AlN in the B4 (wurtzite) structure, ε = +2% (biaxial), (0001) film, collective wurtzite-to-wurtzite inversion via the layered-hexagonal geometry by RPA@r2SCAN on r2SCAN+rVV10 geometries (remark: not checked against measurements) → switching barrier 287.3 meV per formula unit
Zn-substituted wurtzite Al0.67Sc0.33N, 18.8% on cation sites, with 6.25% of N sites vacant to compensate, unstressed, one Al23Sc16Zn9N45 SQS, uniform polarity inversion across the flat-layer hexagonal state by r2SCAN+rVV10 (remark: not checked against measurements) → switching barrier 40.9 meV per formula unit, energy of the reversed state relative to the start, with the dopants left in place 2.8 meV per formula unit
wurtzite GaN with hafnium substituted on 12.5% of cation sites and a compensating cation-vacancy concentration of 4.17% of cation sites, zero stress, single Ga40Hf6N48 SQS, lowest-energy unconstrained switching path found, 48 f.u. reversed by HSE06 on r2SCAN+rVV10 geometries (remark: not checked against measurements) → switching barrier 80.4 meV per formula unit
polar orthorhombic (Pca21) HfO2 with Zr on 50% of the cation sites, with the dopants filling adjacent cation planes in turn, normal to the polar phase's a axis, stress-free, Hf16Zr16O64 cell, uniform polarization reversal with the polar and spacer layers swapping roles by HSE06 on r2SCAN+rVV10 geometries (remark: not checked against measurements; may be too low, as this method's own top may lie elsewhere; another path to the same state is lower) → switching barrier 50.0 meV per formula unit
polar Pca2₁ orthorhombic HfO2, coherent (nucleation-free) switching with polar-spacer role reversal, (011) film, +1% biaxial strain by r2SCAN meta-GGA (remark: not checked against measurements) → switching barrier 87.0 meV per formula unit, spontaneous polarization (half the charge switched along c) 49.3 μC/cm²
wurtzite AlN alloyed with Y at 8.33% of the cation sites, zero stress, single Al44Y4N48 SQS, lowest-energy unconstrained switching path found, 48 f.u. reversed by r2SCAN+rVV10 (remark: not checked against measurements) → switching barrier 74.6 meV per formula unit
wurtzite GaN alloyed with In at 33.3% of the cation sites, (0001) film, -1% biaxial strain, Ga32In16N48 SQS cell, homogeneous polarization switching via the h-BN-like structure by DFT (PBEsol) (remark: not checked against measurements) → switching barrier 542.2 meV per formula unit, energy of the reversed state relative to the start, with the dopants left in place 0.1 meV per formula unit, spontaneous polarization (half the charge switched along c) 128.0 μC/cm²
Ti-doped polar orthorhombic ZrO2 (Pca2₁) with Ti on 6.25% of cation sites, (111)-oriented film at +2% epitaxial strain, biaxial, one Zr30Ti2O64 special quasirandom structure, uniform switching in which polar layers become spacers and vice versa by r2SCAN+rVV10 (remark: not checked against measurements) → switching barrier 19.8 meV per formula unit, energy of the reversed state relative to the start, with the dopants left in place 0.0 meV per formula unit, spontaneous polarization (half the charge switched along c) 43.0 μC/cm², spontaneous polarization (normal to the film) 24.5 μC/cm²
polar orthorhombic (Pca21) Hf0.25Zr0.75O2 with Ce on 6.25% of the cation sites, stress-free, one quasi-random Zr23Hf7Ce2O64 cell, lowest unconstrained path found for polarization reversal in 32 formula units by HSE06 on r2SCAN+rVV10 geometries (remark: not checked against measurements; its saddle is one of uniform reversal) → switching barrier 38.3 meV per formula unit
polar orthorhombic (Pca21) HfO2 with Y on 6.25% of the cation sites, Ce on 3.12% of the cation sites and compensating vacancies on 1.56% of the O sites, stress-free, one quasi-random Hf29Y2CeO63 cell, uniform polarization reversal with the polar and spacer layers swapping roles by DFT (PBEsol) (remark: not checked against measurements; another path to the same state is lower) → switching barrier 88.9 meV per formula unit
polar orthorhombic (Pca21) ZrO2 with Y on 12.5% of the cation sites and compensating vacancies on 3.12% of the O sites, with the dopants clustered on neighbouring sites, stress-free, Zr28Y4O62 cell, uniform polarization reversal with oxygen crossing the cation planes, through Pbcm by DFT (PBEsol) (remark: not checked against measurements; the polar phase is strongly distorted) → switching barrier 156.9 meV per formula unit, energy of the reversed state relative to the start, with the dopants left in place 10.9 meV per formula unit, spontaneous polarization (half the charge switched along c) 73.1 μC/cm²
polar orthorhombic (Pca21) ZrO2 with In on 3.12% of the cation sites and Nb on 3.12% of the cation sites, σ = 0, one Zr30InNbO64 SQS supercell, coherent polarization reversal with polar/spacer layer exchange by HSE06 on r2SCAN+rVV10 geometries (remark: not checked against measurements; the band's highest image may be no saddle; may be too low, as this method's own top may lie elsewhere; another path to the same state is lower) → switching barrier 29.7 meV per formula unit
wurtzite ZnO alloyed with Mg at 33.3% of the cation sites, (0001) film, -1% biaxial strain, one Zn32Mg16O48 SQS, lowest-barrier unconstrained switching path found, 48 f.u. by r2SCAN+rVV10 (remark: not checked against measurements) → switching barrier 64.6 meV per formula unit
polar orthorhombic (Pca21) Hf0.5Zr0.5O2 with Ga on 3.12% of the cation sites and Ta on 3.12% of the cation sites, stress-free, one quasi-random Hf15Zr15GaTaO64 cell, uniform polarization reversal with the polar and spacer layers swapping roles by r2SCAN meta-GGA (remark: not checked against measurements; another path to the same state is lower) → switching barrier 48.6 meV per formula unit
Ga,Sc-codoped polar orthorhombic (Pca2_1) Hf0.5Zr0.5O2 with Ga on 3.12% and Sc on 3.12% of the cation sites and compensating vacancies on 1.56% of the O sites, fully relaxed, one Hf15Zr15GaScO63 SQS, uniform switching through the tetragonal P4_2/nmc structure by DFT (PBEsol) (remark: not checked against measurements) → switching barrier 49.3 meV per formula unit, energy of the reversed state relative to the start, with the dopants left in place 29.3 meV per formula unit, spontaneous polarization (half the charge switched along c) 48.9 μC/cm²
wurtzite AlN alloyed with B at 16.7% of the cation sites, (0001) film, -1% biaxial strain, one Al40B8N48 SQS, lowest-barrier unconstrained switching path found, 48 f.u. by DFT-LDA (remark: not checked against measurements) → switching barrier 86.1 meV per formula unit
polar orthorhombic (Pca21) HfO2 with 75% Zr on the cation sites, the dopants filling adjacent cation planes in turn, normal to the b axis, uniform P → −P switching, O through the cation planes via Pbcm, unstressed Zr24Hf8O64 cell by r2SCAN meta-GGA (remark: not checked against measurements) → switching barrier 152.3 meV per formula unit, energy of the reversed state relative to the start, with the dopants left in place -0.1 meV per formula unit, spontaneous polarization (half the charge switched along c) 68.1 μC/cm²
Pca2₁ HfO2 with 6.25% Al on cation sites, compensated by vacancies on 1.56% of O sites, (111) film, +2% biaxial strain, one Hf30Al2O63 SQS, lowest-barrier unconstrained switching path found, 32 f.u. by r2SCAN+rVV10 (remark: not checked against measurements) → switching barrier 38.0 meV per formula unit
polar orthorhombic (Pca21) HfO2 with Al on 3.12% of the cation sites and F on 1.56% of the anion sites, stress-free, one quasi-random Hf31AlO63F cell, uniform polarization reversal through the tetragonal structure by HSE06 on r2SCAN+rVV10 geometries (remark: not checked against measurements; the tetragonal structure is distorted) → switching barrier 68.3 meV per formula unit
polar o-phase of ZrO2 (Pca2_1) with Si substituting 3.12% of the cations and 1.56% of the O sites left vacant without charge compensation, fully relaxed, one Zr31SiO63 SQS, uniform switching through the tetragonal P4_2/nmc structure by r2SCAN meta-GGA (remark: not checked against measurements) → switching barrier 19.6 meV per formula unit, energy of the reversed state relative to the start, with the dopants left in place 12.3 meV per formula unit, spontaneous polarization (half the charge switched along c) 47.3 μC/cm²
Pca2₁ HfO2 with 12.5% Bi on cation sites, compensated by vacancies on 3.12% of O sites, σ = 0, one Hf28Bi4O62 SQS supercell, coherent polarization reversal with polar/spacer layer exchange by r2SCAN+rVV10 (remark: not checked against measurements) → switching barrier 43.9 meV per formula unit, energy of the reversed state relative to the start, with the dopants left in place 26.7 meV per formula unit, spontaneous polarization (half the charge switched along c) 41.5 μC/cm²
Pca2₁ ZrO2 with 6.25% Gd on cation sites, compensated by vacancies on 1.56% of O sites, fully relaxed, one Zr30Gd2O63 SQS, uniform switching through the tetragonal P4_2/nmc structure by DFT-LDA (remark: not checked against measurements) → switching barrier 26.6 meV per formula unit, energy of the reversed state relative to the start, with the dopants left in place 15.2 meV per formula unit, spontaneous polarization (half the charge switched along c) 49.7 μC/cm²
polar Pca2₁ HfO2 with cation-site Y and anion-site F fractions of 3.12% and 1.56% respectively, fully relaxed, one Hf31YO63F SQS, uniform shift-across (SA) switching path through Pbcm, O passing through the cation planes by r2SCAN meta-GGA (remark: not checked against measurements) → switching barrier 177.5 meV per formula unit, energy of the reversed state relative to the start, with the dopants left in place -0.1 meV per formula unit, spontaneous polarization (half the charge switched along c) 68.3 μC/cm²
wurtzite AlN alloyed with Zn at 2.08% of the metal sites and O at 2.08% of the non-metal sites, zero stress, single Al47ZnN47O SQS, lowest-energy unconstrained switching path found, 48 f.u. reversed by DFT-LDA (remark: not checked against measurements) → switching barrier 93.2 meV per formula unit
polar Pca2₁ Hf0.5Zr0.5O2 with cation-site Ta and anion-site N fractions of 6.25% and 3.12% respectively, fully relaxed, one Hf15Zr15Ta2O62N2 SQS, uniform switching through the tetragonal P4_2/nmc structure by DFT-LDA (remark: not checked against measurements) → switching barrier 57.3 meV per formula unit, energy of the reversed state relative to the start, with the dopants left in place -1.0 meV per formula unit, spontaneous polarization (half the charge switched along c) 56.6 μC/cm²
wurtzite Al0.75Sc0.25N with Zn on 2.08% of the cation sites and O on 2.08% of the anion sites, stress-free, one quasi-random Al35Sc12ZnN47O cell, lowest unconstrained path found for polarization reversal in 48 formula units by DFT (PBEsol) (remark: not checked against measurements) → switching barrier 73.6 meV per formula unit
polar orthorhombic (Pca21) ZrO2 with Cd on 6.25% of the cation sites and compensating vacancies on 3.12% of the O sites, stress-free, one quasi-random Zr30Cd2O62 cell, uniform polarization reversal with the polar and spacer layers swapping roles by HSE06 on r2SCAN+rVV10 geometries (remark: not checked against measurements) → switching barrier 46.8 meV per formula unit
wurtzite Al0.67Sc0.33N alloyed with La at 16.7% of the cation sites, (0001) film, +1% biaxial strain, one Al24Sc16La8N48 SQS, lowest-barrier unconstrained switching path found, 48 f.u. by HSE06 on r2SCAN+rVV10 geometries (remark: not checked against measurements) → switching barrier 24.7 meV per formula unit
o-HfO2 (Pca2₁, polar) with 6.25% of O sites vacant and uncompensated, Hf32O60 cell relaxed to zero stress, P reversal in 32 f.u., lowest-energy path obtained with no constraints imposed by r2SCAN+rVV10 (remark: not checked against measurements; may be too low; a path that begins at a vacancy wasn't tried) → switching barrier 50.2 meV per formula unit
wurtzite Al0.75Sc0.25N alloyed with Ga at 16.7% of the cation sites, (0001) film, +1% biaxial strain, Al28Sc12Ga8N48 SQS cell, homogeneous polarization switching via the h-BN-like structure by DFT (PBEsol) (remark: not checked against measurements) → switching barrier 229.4 meV per formula unit, energy of the reversed state relative to the start, with the dopants left in place 4.0 meV per formula unit
wurtzite AlN alloyed with In at 8.33% of the cation sites, (0001) film, +3% biaxial strain, one Al44In4N48 SQS, lowest-barrier unconstrained switching path found, 48 f.u. by HSE06 on r2SCAN+rVV10 geometries (remark: not checked against measurements) → switching barrier 75.8 meV per formula unit
polar orthorhombic (Pca21) ZrO2 with Si on 3.12% of the cation sites and uncompensated vacancies on 3.12% of the O sites, stress-free, one quasi-random Zr31SiO62 cell, uniform polarization reversal with the polar and spacer layers swapping roles by r2SCAN+rVV10 (remark: not checked against measurements) → switching barrier 43.6 meV per formula unit, energy of the reversed state relative to the start, with the dopants left in place 39.1 meV per formula unit, spontaneous polarization (half the charge switched along c) 48.2 μC/cm²